Computed values

cubic Zr₆RhSn (Pm3̄) | HSE | density of states within about 0.4 eV of the Fermi energy 0.871 states/eV per atom